ScTiFe4 (space group F-43m); PBEsol+DMFT; largest local d moment surviving at long times in the paramagnet: 0.998 μ_B; maximum instantaneous local moment of a d shell: 2.050 μ_B; quasiparticle mass renormalization: 2.311
SrCaZnTeO6 (space group Cm); MACE-MPA-0+D3(BJ) (machine-learned potential); min. optical phonon freq. at Γ (imag. as negative): 41.21 cm-1
TaSb2 (space group P-1); r2SCAN; DOS within ~0.4 eV of E_F: 0.170 states/eV per atom
CdCl2 (space group P-3m1); r2SCAN+D3(BJ) (remark: doubtful: two programs disagree under rev-vdW-DF2); unit-cell edge length c: 5.802 Å
AlGa2PAs2 (space group I-4m2), +1% uniaxial strain along [100]; r2SCAN; ε_s: 12
Cu2SbPS8 (space group C2); r2SCAN+D3(BJ); mean atomic volume: 25 A^3/atom
PbBrI (space group R-3m), -2% biaxial strain in the (0001) plane; revTPSS; computed lowest direct bandgap: 2.333 eV
ZnHgCd2Te4 (space group Pm); PBEsol; polycrystalline longitudinal elastic wave velocity v_l: 3.155 km s⁻¹; polycrystalline transverse sound velocity: 1.556 km s⁻¹; Debye characteristic temperature from elastic data: 162.8 K